{"formula": "Sn2VTi2S10", "sg": "C2/m, No. 12", "case": "two-dimensional structure, 2-layer-thick film", "xc": "PBEsol+DMFT", "calculated band-gap energy [eV]": 0.00}
{"formula": "TlRuTeO6 (11-20) surface", "sg": "P312, No. 149", "case": "10.5 Å slab", "xc": "HSE", "calculated band-gap energy [eV]": 0.00}